Calculated properties

Formula	System	Functional	Remark	Result
hydrogen interstitial (H_i) in low-density amorphous InGaZnO4, density 4.75 g/cc	-	HSE06 (relaxed in HSE06)	a learned potential made the glass; not checked against measurements; in r2SCAN it would probably ionise first at some sites; a larger cell would probably lower r2SCAN's barrier at some sites	inter-site standard deviation of the lowest single-step barrier, metal-bound H to hydroxyl, charge -1 0.43 eV
ferroelectric Pca2_1 Hf0.5Zr0.5O2(111) film sandwiched between Ru(0001) electrodes under short-circuit conditions	6 cation planes thick, ordered alloy, hcp Ru strained to fit the film, abrupt single-domain model, polarization counted from cubic fluorite, with 1 O removed for each outermost cation at its top interface, at the bottom electrode	RPBE on r2SCAN+rVV10 geometries	the same calculation in r2SCAN+rVV10 missed its lab check; includes any change in the interface's bonding	n-type Schottky barrier for P away from the electrode relative to P toward it -0.23 eV